Task: estimate the RPBE result for HfNi2Si2 (space group I4/mmm) (+2% uniaxial strain along [001]).
Answer: density of states within about 0.2 eV of the Fermi level 0.586 states/eV per atom, energy relative to the unstrained cell 3.134 meV/atom and uniaxial stress, positive in tension 3.102 GPa

Q: What does DFT-LDA give for rutile MoO2 (space group P42/mnm)?
A: The magnetic moment is 0.00 μB per atom.